First-principles data

| Formula | Space group | Method | Au–In nearest-neighbor distance [Å] | Rh–In nearest-neighbor distance [Å] | Y–Rh nearest-neighbor distance [Å] |
|---|---|---|---|---|---|
| In₃AuRh₂Y₃ | P6̄2m | r²SCAN | 2.82 | 2.82 | 3.02 |